DFT results

Formula, Case, Functional, Remark, Result
bare Mo(110), "surface Mo atom (bonded to 10 Mo, and to S of the adsorbate; level with the adsorbate-free surface's top heavy atom) beside intact adsorbed SO2, coverage 0.89 per nm²", RPBE ΔSCF on r2SCAN+rVV10 geometries, "at best metastable, as a reacted form is lower", "core-level Mo 3d5/2 binding energy (from the Fermi level, calibrated to one measured line) 227.48 eV; core-level Mo 3d5/2 binding-energy shift (relative to the substrate's own line) -0.42 eV"
fluorinated (001)-oriented m-HfO2 slab with 7.6 bridge-bonded F atoms per nm², "Mo atom (in F5Mo; bonded to 5 F, and to O of the surface) of reacted MoF6 (split into F5Mo (on Hf and O) and F (on Hf)), at a coverage of 0.95/nm²", r2SCAN ΔSCF on r2SCAN+rVV10 geometries, "its lab check passed, but had no case like this; one of several forms of this termination; the surface is metastable, as it has a lower form; its calibration, in a metal, may not carry over; other products may be lower; less sure, as electrons probably drifted into a level that the hole pulls down; functionals disagree widely; less sure for a transition metal in a compound", "core-level Mo 3d5/2 binding energy (from the vacuum level of the adsorbate-free surface, calibrated to one measured line) 240.99 eV"